DFT results

HSE06@PBE gives the (11-20) facet of cadmium zinc oxide CdZnO₂ (P3m1) (5.2 Å slab) a calculated min. direct gap of 2.469 eV.

RPBE predicts that the (100) facet of tetragonal hafnium oxide (7.2 Å slab) has an electron affinity of 1.94 eV. Experimentally, HfO2 (phase not stated) has an electron affinity of 2.5 eV.

PBE+D3 gives a nanosheet of antimony trisulfide (R-3m) (1-layer) an average electron effective mass of 0.16 m_e.

PBEsol+D3(BJ) predicts that a sheet of In3GaTe4 (Pm) (3 layers) has a reciprocal of the direction-averaged inverse hole effective mass of 1.179 m_e.